Simulation summary

ZrSn₃S₇Te (space group P3m1, no. 156), uniaxial strain ∥ [11̄00]: -1.6% | DFT-HSE06 | mean density of states in a window of roughly ±0.4 eV centred on E_F: 0.124 states/eV per atom
IrAlO₄ (space group I4₁md, no. 109) | DFT-PBEsol | mean density of states in a window of roughly ±0.4 eV centred on E_F: 0.328 states/eV per atom
alpha-ThSi2-type lanthanum disilicide (space group I4₁/amd, no. 141) | DFT-PBEsol | mean density of states in a window of roughly ±0.4 eV centred on E_F: 0.534 states/eV per atom
Ga₃Al₅N₇Sb (space group P3m1, no. 156) | DFT-PBEsol | mean density of states in a window of roughly ±0.4 eV centred on E_F: 0.085 states/eV per atom
Mo₄Rh₈Co₃Ni (space group Cm, no. 8), (010) biaxial strain, ε = +1% | DFT-PBEsol | mean density of states in a window of roughly ±0.4 eV centred on E_F: 0.841 states/eV per atom | spin polarization around the Fermi energy: -3.52 % | highest spin moment of any atom: 0.747 μB | strain energy per atom: 4.180 meV atom⁻¹ | average in-plane normal stress (+ tensile, − compressive): 5.066 GPa
Ta₂MnS₂Se₄ (space group P3m1, no. 156), spin polarisation off | MS-B86bl | mean density of states in a window of roughly ±0.4 eV centred on E_F: 0.710 states/eV per atom
UOsGa₅ (space group P4/mmm, no. 123) | PBEsol+SOC | mean density of states in a window of roughly ±0.4 eV centred on E_F: 0.829 states/eV per atom | highest spin moment of any atom: 1.168 μB | maximum absolute local orbital moment: 1.257 μB
ZrTiMn₂Co₂ (space group P4̄m2, no. 115) | DFT-PBEsol | mean density of states in a window of roughly ±0.4 eV centred on E_F: 1.297 states/eV per atom | spin polarization around the Fermi energy: -6.44 % | highest spin moment of any atom: 0.905 μB
Y4GeBiSe2 (space group Imma), at 0.5 GPa | WC | mean density of states in a window of roughly ±0.4 eV centred on E_F: 0.286 states/eV per atom
ordered Hf₀.₇₅Ti₀.₂₅Fe₂ (space group R3m, no. 160), +1.5% biaxial strain in (101̄0), no Poisson relaxation | DFT-r2SCAN (remark: doubtful) | mean density of states in a window of roughly ±0.4 eV centred on E_F: 0.501 states/eV per atom | spin polarization around the Fermi energy: -4.16 % | highest spin moment of any atom: 2.573 μB | strain energy per atom: 7.058 meV atom⁻¹ | average in-plane normal stress (+ tensile, − compressive): 5.141 GPa
Fe₆Co₂MnNi (space group P4mm, no. 99), ordered, space group P4mm, 14% unlike pairs | DFT-PBEsol | mean density of states in a window of roughly ±0.4 eV centred on E_F: 1.085 states/eV per atom | spin polarization around the Fermi energy: -19.15 % | highest spin moment of any atom: 2.735 μB | energy difference ΔE with respect to the P4mm arrangement having 0% dissimilar-atom pairs: 2.721 meV atom⁻¹
Ir3Cd7 (space group Im-3m), -1% biaxial strain in the (111) plane | DFT-r2SCAN | mean density of states in a window of roughly ±0.4 eV centred on E_F: 0.469 states/eV per atom | strain energy per atom: 1.323 meV atom⁻¹ | average in-plane normal stress (+ tensile, − compressive): -0.855 GPa
hcp Y (space group P63/mmc) | DFT (LDA) | mean density of states in a window of roughly ±0.4 eV centred on E_F: 1.625 states/eV per atom
HfZrB (space group P2₁/m, no. 11), ordered, space group P21/m, 54% unlike pairs | DFT-PBEsol | mean density of states in a window of roughly ±0.4 eV centred on E_F: 0.626 states/eV per atom | E − E(P2/m ordering): 2.119 meV atom⁻¹
tungsten dioxide (space group Pbcn, no. 60) | r2SCAN+rVV10 | mean density of states in a window of roughly ±0.4 eV centred on E_F: 0.247 states/eV per atom
Nb2VReS8 (space group Imm2) | HSE06+D3(BJ) | mean density of states in a window of roughly ±0.4 eV centred on E_F: 0.318 states/eV per atom